r²SCAN run on rhombohedral elemental bismuth, Ge(Bi) center, 1 out of 32 (remark: doubtful) finished: electronic density of states near the Fermi level (within about 0.4 eV) = 0.213 states/eV per atom
AM05 run on Sr2NiH5 [I4mm, no. 107], neutral Sr(i) center, supercell of 32 atoms finished: electronic density of states near the Fermi level (within about 0.4 eV) = 0.229 states/eV per atom, spin polarization near the Fermi level = -4.55 %, maximum atom-resolved spin moment = 0.238 Bohr magnetons
r²SCAN run on Zr2CuAs4 [P-4m2, no. 115] finished: electronic density of states near the Fermi level (within about 0.4 eV) = 0.235 states/eV per atom
WC run on HfPt2Ni [P4/mmm, no. 123], Au(Ni) center, with 25% gold finished: electronic density of states near the Fermi level (within about 0.4 eV) = 0.509 states/eV per atom
r²SCAN run on MgHfPd2 [P63/mmc, no. 194], neutral Pd(Mg) center, supercell of 32 atoms finished: electronic density of states near the Fermi level (within about 0.4 eV) = 0.511 states/eV per atom
HSE06+D3(BJ) run on TaWS2Te2 [P3m1, no. 156], Sb(Te) center (site 2 of 4), 1 out of 12 (remark: doubtful: the average over energy may be far from the value at the Fermi level itself, and can even change the other way) finished: electronic density of states near the Fermi level (within about 0.4 eV) = 0.334 states/eV per atom
r²SCAN run on ordered W0.75Mo0.25N [Pmn21, no. 31], neutral V(N) center (next to 1 Mo and 5 W), supercell of 32 atoms finished: electronic density of states near the Fermi level (within about 0.4 eV) = 0.446 states/eV per atom
HSE run on Na8Cu5O10 [Cm, no. 8], neutral V(Na) center (site 4 of 5), supercell of 46 atoms finished: electronic density of states near the Fermi level (within about 0.4 eV) = 0.052 states/eV per atom, spin polarization near the Fermi level = 61.65 %, M_tot per cell = 5 Bohr magnetons, maximum atom-resolved spin moment = 0.705 Bohr magnetons
TM run on Nb3WMo4 [P4/mmm], Ti substituting for W, 1 in 4 finished: electronic density of states near the Fermi level (within about 0.4 eV) = 0.667 states/eV per atom
HISS run on Nb5Te4 [I4/m, no. 87], Ga(Nb) center (12-fold site), 1 out of 25 finished: electronic density of states near the Fermi level (within about 0.4 eV) = 0.223 states/eV per atom
GGA-PBEsol run on IrBi2O6 [Pc], Sn substituting for Bi (site 2 of 2), 25% Sn finished: electronic density of states near the Fermi level (within about 0.4 eV) = 0.419 states/eV per atom
GGA-PBEsol run on Pd2NiSi4 [C2/m, no. 12] finished: electronic density of states near the Fermi level (within about 0.4 eV) = 0.358 states/eV per atom
GGA-PBEsol run on Nb3Co8Al [P3m1, no. 156], neutral Nb(Co) center (site 1 of 4), supercell of 36 atoms finished: electronic density of states near the Fermi level (within about 0.4 eV) = 1.260 states/eV per atom, spin polarization near the Fermi level = -2.70 %, M_tot per cell = 3.123 Bohr magnetons, maximum atom-resolved spin moment = 0.509 Bohr magnetons
LDA run on Y2AgCu4Ga3 [P-4m2, no. 115], neutral Ga(Y) center, supercell of 30 atoms finished: electronic density of states near the Fermi level (within about 0.4 eV) = 0.497 states/eV per atom
r2SCAN+SOC run on Sc5Rh2Au [Fmmm, no. 69], neutral Au(i) center, supercell of 32 atoms finished: electronic density of states near the Fermi level (within about 0.4 eV) = 0.800 states/eV per atom
optB88-vdW run on HfPd9Bi2 [P4/mmm, no. 123] finished: electronic density of states near the Fermi level (within about 0.4 eV) = 0.508 states/eV per atom
GGA-PBEsol run on MgScPt4Si2 [Amm2, no. 38], neutral V(Si) center (9-fold site), supercell of 24 atoms finished: electronic density of states near the Fermi level (within about 0.4 eV) = 0.355 states/eV per atom
r²SCAN run on La2Ir3AgGa4 [P-4m2, no. 115], neutral V(Ga) center (site 2 of 3), supercell of 30 atoms finished: electronic density of states near the Fermi level (within about 0.4 eV) = 0.610 states/eV per atom
GAM run on α-ThSi2-type LaGe2 [I41/amd] finished: electronic density of states near the Fermi level (within about 0.4 eV) = 0.658 states/eV per atom
rev-vdW-DF2 run on Ti2RhSi2 [P4/mbm, no. 127], As(Si) center, 1 out of 12 finished: electronic density of states near the Fermi level (within about 0.4 eV) = 0.587 states/eV per atom
MN12-SX run on Sc3AgAl3Ge2 [P31m, no. 157] finished: electronic density of states near the Fermi level (within about 0.4 eV) = 0.363 states/eV per atom
GGA-PBEsol run on permingeatite (Cu3SbSe4), Bi(Cu) center (site 2 of 2), 1 out of 24 finished: electronic density of states near the Fermi level (within about 0.4 eV) = 0.406 states/eV per atom
rVV10 run on HgInCl [I4/mmm, no. 139], Zn(In) center, 1 out of 10 finished: electronic density of states near the Fermi level (within about 0.4 eV) = 0.126 states/eV per atom
GGA-PBEsol run on Pd2AuAl [P4/mmm, no. 123], Cd(Pd) center, 1 out of 16 finished: electronic density of states near the Fermi level (within about 0.4 eV) = 0.325 states/eV per atom